Computed values

When a Ga atom (bonded to 5 O; 3.34 Å from the defect) at an O vacancy holding two H (charge 0; as two H on metals; the missing O was bonded to 1 In and 2 Ga; nearest metals Ga at 1.6 Å, In at 2.2 Å, Ga at 2.5 Å, Zn at 2.9 Å and Ga at 3.6 Å) in low-density a-InGaZnO4 (ρ = 5.53 g/cm³) is calculated with HSE06 on r²SCAN geometries (remark: such values missed their lab check; a learned potential made the glass), the quadrupole coupling C_Q of ⁷¹Ga is 20.8 MHz.